Computed values

| Crystal | Symmetry | Case | Theory | E_strain [meV atom⁻¹] | Tension-positive uniaxial stress [GPa] |
|---|---|---|---|---|---|
| monoclinic Ta2Ru | No. 12 | -2.4% [100] uniaxial strain | PET-OMat-S (machine-learned potential) | 6.121 | -4.892 |